At the PBEsol level, GaAs (P2/m) shows a mean distance d_avg of the 12 nearest atoms from the As site of 2.986 angstrom.